DFT results

Formula & System & Theory & Remark & Segregation energy from the film's middle (negative if favorable) [eV per Zr] \\
\hline
a free-standing (-111) film of 6 cation layers cut from monoclinic (P21/c) HfO2 & bare, doped with 1 Zr for Hf per 44 Å² cell, dopants in the outermost cation layer & r2SCAN+rVV10 & this method missed its lab check & -0.162 \\